Simulation summary

Within GGA-PBEsol, Cd2HgZnS4 in Pm is found to have a modulus of rigidity (Hill average) of 19.76 GPa, a Young's modulus (Voigt–Reuss–Hill average) of 53.73 GPa and a Poisson's ratio (Voigt–Reuss–Hill average) of 0.360.
MgPb3S4 in R-3m, rhombohedral was studied in PET-OMAD-S (machine-learned potential), where its modulus of rigidity (Hill average) equals 26.24 GPa, its Young's modulus (Voigt–Reuss–Hill average) equals 68.43 GPa, its elastic stiffness constant C11 equals 84.47 GPa, its elastic stiffness constant C12 equals 35.98 GPa, its elastic stiffness constant C13 equals 48.73 GPa and its elastic stiffness constant C33 equals 91.03 GPa.
Within GGA-PBEsol, MgZnHg2STe3 in Pm, monoclinic is found to have a modulus of rigidity (Hill average) of 15.27 GPa, a Young's modulus (Voigt–Reuss–Hill average) of 41.03 GPa, a highest zone-center phonon frequency of the computed cell of 325.3 1/cm, a MgZn3STe3–MgHg3STe3 mixing energy (Pm endmembers as reference) of 2.400 meV atom⁻¹, a Poisson's ratio (Voigt–Reuss–Hill average) of 0.343 and a polycrystalline P-wave velocity of 3.189 km s⁻¹.
Within MACE-MPA-0 (machine-learned potential), RbSnSe2S in P-1, triclinic is found to have a modulus of rigidity (Hill average) of 5.25 GPa, a Young's modulus (Voigt–Reuss–Hill average) of 14.06 GPa and a Poisson's ratio (Voigt–Reuss–Hill average) of 0.341.
Within PET-MAD-S 1.6 (machine-learned potential), Ca3Cd4 in Immm, orthorhombic is found to have a modulus of rigidity (Hill average) of 16.94 GPa, a Young's modulus (Voigt–Reuss–Hill average) of 43.42 GPa, a highest zone-center phonon frequency of the computed cell of 170.7 1/cm, a Poisson's ratio (Voigt–Reuss–Hill average) of 0.282, a polycrystalline P-wave velocity of 3.389 km s⁻¹ and a transverse acoustic velocity vT in polycrystalline form of 1.869 km s⁻¹.
HgGePAs in Cc, monoclinic was studied in GGA-PBEsol, where its modulus of rigidity (Hill average) equals 32.51 GPa, its Young's modulus (Voigt–Reuss–Hill average) equals 84.05 GPa, its highest zone-center phonon frequency of the computed cell equals 363.5 1/cm, its Poisson's ratio (Voigt–Reuss–Hill average) equals 0.293, its polycrystalline P-wave velocity equals 4.089 km s⁻¹ and its transverse acoustic velocity vT in polycrystalline form equals 2.214 km s⁻¹.
Within PET-MAD-S 1.6 (machine-learned potential), Ga3Al2PAs4 in Cm, monoclinic is found to have a modulus of rigidity (Hill average) of 41.70 GPa, a Young's modulus (Voigt–Reuss–Hill average) of 103.8 GPa, a Poisson's ratio (Voigt–Reuss–Hill average) of 0.245, an empirical Vickers hardness estimate of 6.297 GPa, a polycrystalline P-wave velocity of 5.288 km s⁻¹ and a transverse acoustic velocity vT in polycrystalline form of 3.073 km s⁻¹.
Ba2TiSnO6 in P4/mmm, tetragonal was studied in GAM, where its modulus of rigidity (Hill average) equals 91.18 GPa, its Young's modulus (Voigt–Reuss–Hill average) equals 224.9 GPa, its elastic stiffness constant C11 equals 272.4 GPa, its elastic stiffness constant C12 equals 64.05 GPa, its elastic stiffness constant C13 equals 88.55 GPa and its elastic stiffness constant C33 equals 237.1 GPa.
Within PET-MAD-S 1.6 (machine-learned potential), Ba2Pd6GaAs in R-3m, rhombohedral is found to have a modulus of rigidity (Hill average) of 21.79 GPa, a Young's modulus (Voigt–Reuss–Hill average) of 60.54 GPa, an elastic stiffness constant C11 of 137.2 GPa, an elastic stiffness constant C12 of 72.82 GPa, an elastic stiffness constant C13 of 72.20 GPa and an elastic stiffness constant C33 of 115.1 GPa.
Within PET-OMAD-S (machine-learned potential), PbCd3S4 in Cm, monoclinic is found to have a modulus of rigidity (Hill average) of 12.65 GPa, a Young's modulus (Voigt–Reuss–Hill average) of 34.19 GPa, a Poisson's ratio (Voigt–Reuss–Hill average) of 0.352, a polycrystalline P-wave velocity of 3.162 km s⁻¹, a transverse acoustic velocity vT in polycrystalline form of 1.513 km s⁻¹ and a Debye temperature from elastic wave velocities of 172.6 K.
Within HSE, Cs3AgO in P63/mmc, hexagonal is found to have a modulus of rigidity (Hill average) of 2.85 GPa, a Young's modulus (Voigt–Reuss–Hill average) of 7.30 GPa, an elastic stiffness constant C11 of 9.42 GPa, an elastic stiffness constant C12 of 3.08 GPa, an elastic stiffness constant C13 of 0.98 GPa and an elastic stiffness constant C33 of 24.12 GPa.
Within HSE, CsRbCdNiF6 in F-43m (remark: not the ground state) is found to have a modulus of rigidity (Hill average) of 32.70 GPa, a Young's modulus (Voigt–Reuss–Hill average) of 84.53 GPa, a maximum site-projected spin moment of 1.808 μB, a Rb2CdNiF6–Cs2CdNiF6 mixing energy (Fm-3m endmembers as reference) of 2.542 meV atom⁻¹, a Poisson's ratio (Voigt–Reuss–Hill average) of 0.292 and a polycrystalline P-wave velocity of 4.613 km s⁻¹.
Within r²SCAN, ZrSeS in Imma, orthorhombic is found to have a modulus of rigidity (Hill average) of 27.67 GPa, a Young's modulus (Voigt–Reuss–Hill average) of 68.11 GPa, a ZrS2–ZrSe2 mixing energy (Fd-3m endmembers as reference) of 1.293 meV atom⁻¹, a Poisson's ratio (Voigt–Reuss–Hill average) of 0.231, a polycrystalline P-wave velocity of 4.220 km s⁻¹ and a transverse acoustic velocity vT in polycrystalline form of 2.497 km s⁻¹.
Within SevenNet-0 (machine-learned potential), Cs2Ag2CrTe4 in C2/m, monoclinic is found to have a modulus of rigidity (Hill average) of 7.60 GPa, a Young's modulus (Voigt–Reuss–Hill average) of 20.37 GPa, a highest zone-center phonon frequency of the computed cell of 189.7 1/cm, a Poisson's ratio (Voigt–Reuss–Hill average) of 0.340, a polycrystalline P-wave velocity of 2.334 km s⁻¹ and a transverse acoustic velocity vT in polycrystalline form of 1.150 km s⁻¹.
Within PET-OMat-S (machine-learned potential), Cs2MgCdSb2 in P-4m2, tetragonal is found to have a modulus of rigidity (Hill average) of 11.10 GPa, a Young's modulus (Voigt–Reuss–Hill average) of 27.18 GPa, an elastic stiffness constant C11 of 41.83 GPa, an elastic stiffness constant C12 of 6.75 GPa, an elastic stiffness constant C13 of 9.52 GPa and an elastic stiffness constant C33 of 19.77 GPa.
Within GGA-PBEsol, Al3GaS6 in Cm, monoclinic is found to have a modulus of rigidity (Hill average) of 18.71 GPa, a Young's modulus (Voigt–Reuss–Hill average) of 46.68 GPa, a highest zone-center phonon frequency of the computed cell of 523.1 1/cm, a Ga2S3–Al2S3 mixing energy (I41md endmembers as reference) of 1.489 meV atom⁻¹, a Poisson's ratio (Voigt–Reuss–Hill average) of 0.247 and a polycrystalline P-wave velocity of 4.820 km s⁻¹.